DFT results

compound & symmetry & case & theory & remark & γ$_{surf}$ [J/m2] \\
\hline
(100)-oriented LaCuNiGe$_2$ surface & P4/nmm & slab thickness = 8.4 Å & PBEsol & - & 1.43 \\
(11-20)-oriented La$_2$Pt$_3$PdSn$_2$ surface & P3m1 & slab thickness = 6.9 Å & PBEsol & - & 1.17 \\
(100)-oriented SrLaGe$_4$ surface & I-4m2 & slab thickness = 6.7 Å & PBEsol & - & 0.87 \\
(11-20)-oriented Zr$_3$C$_2$ surface & R-3m & slab thickness = 5.0 Å & HSE06 & doubtful: it includes the strain energy of another functional's geometry & 2.74 \\
(110)-oriented Pt$_5$PdCu$_4$ surface & P4/mmm & slab thickness = 7.7 Å & PET-OMat-S (machine-learned potential) & - & 1.75 \\
(001)-oriented Pt$_8$Te surface & I4/mmm & slab thickness = 5.9 Å & r2SCAN+SOC & doubtful: it includes the strain energy of another functional's geometry & 1.60 \\
(110)-oriented Gd$_2$OS$_2$ surface & P2$_1$/c & slab thickness = 10.6 Å & r2SCAN & - & 1.12 \\
(100)-oriented ZrNbSn surface & I4/mmm & slab thickness = 8.0 Å & rMS-RPBEl & doubtful: it includes the strain energy of another functional's geometry & 2.00 \\
RhAl3 & P63/mmc & (0001) surface, 7.7 Å film & r2SCAN+rVV10 & doubtful: it includes the strain energy of another functional's geometry & 1.72 \\
Sn2SiGe2 & C2/m & (110) surface, 9.7 Å film & PBEsol & - & 0.62 \\
Mg5Pd6Sn & P2/m & (001) surface, 19.9 Å film & vdW-DF3-opt1 & doubtful: it includes the strain energy of another functional's geometry & 1.35 \\
(100)-oriented Ir$_2$CoNi surface & I-4m2 & slab thickness = 7.2 Å & HSE06 & doubtful: it includes the strain energy of another functional's geometry & 0.99 \\
(100)-oriented CsBeF$_3$ surface & P2$_1$2$_1$2$_1$ & slab thickness = 4.8 Å & PBEsol & - & 0.16 \\
(001)-oriented AgAu$_3$Sn surface & C2/c & slab thickness = 9.7 Å & HSE06 & doubtful: it includes the strain energy of another functional's geometry & 0.51 \\
(100)-oriented Hf$_6$C$_3$N$_2$O surface & C2/m & slab thickness = 6.8 Å & SevenNet-0 (machine-learned potential) & - & 1.64 \\
(010)-oriented Au$_6$AgIn$_3$ surface & P2$_1$/m & slab thickness = 4.6 Å & PET-OMAD-S (machine-learned potential) & - & 0.81 \\
(100)-oriented TaMo$_{10}$ surface & C2/m & slab thickness = 5.6 Å & r2SCAN+SOC & - & 3.53 \\
CuBSe2 & Pna21 & (010) surface, 11.0 Å film & HSE06 & - & 0.20 \\
Cs4RuO4 & I4/m & (100) surface, 12.8 Å film & r2SCAN+D3(BJ) & not the ground state; doubtful: it includes the strain energy of another functional's geometry & 0.48 \\
FrLi2As & Pmmn & (010) surface, 14.1 Å film & HSE06 & - & 0.31 \\
Pd4CuSn & C2/m & (100) surface, 9.0 Å film & LDA & doubtful: it includes the strain energy of another functional's geometry & 1.67 \\
(010)-oriented BeZnS$_2$ surface & Pmn2$_1$ & slab thickness = 7.2 Å & PBEsol & - & 0.58 \\
HfTa2Nb2C5 & C2/m & (010) surface, 9.0 Å film & PBEsol & - & 1.76 \\
Ti5In4 & I4/mmm & (110) surface, 7.1 Å film & PBEsol & - & 1.84 \\
(11-20)-oriented CsYMnBr$_6$ surface & P312 & slab thickness = 10.5 Å & LDA & doubtful: it includes the strain energy of another functional's geometry & 0.28 \\
(010)-oriented KNaTl$_2$O$_2$ surface & Cm & slab thickness = 5.3 Å & SOGGA & doubtful: it includes the strain energy of another functional's geometry & 0.40 \\
(010)-oriented Hf$_2$CuGe$_2$ surface & C2/m & slab thickness = 7.6 Å & HSE06 & doubtful: it includes the strain energy of another functional's geometry & 2.09 \\
(100)-oriented CoNi$_2$Zn surface & I4/mmm & slab thickness = 3.5 Å & PBEsol & - & 2.19 \\
In3AlN3P & P3m1 & (11-20) surface, 5.3 Å film & HSE06 & doubtful: it includes the strain energy of another functional's geometry & 0.79 \\
Pt4AgCu5 & P4/mmm & (101) surface, 10.8 Å film & HSE06 & doubtful: it includes the strain energy of another functional's geometry & 1.63 \\
ThCl$_4$ (thorium tetrachloride) & I4$_1$/a & (100) slab, slab thickness = 6.4 Å & HSE06 & doubtful: the cells may differ in a second way, such as a distortion that only some of them made, so their differences needn't come from the stated change & 0.05 \\
(11-20)-oriented GaBNP surface & P3m1 & slab thickness = 6.4 Å & r2SCAN+D4 & doubtful: it includes the strain energy of another functional's geometry & 1.30 \\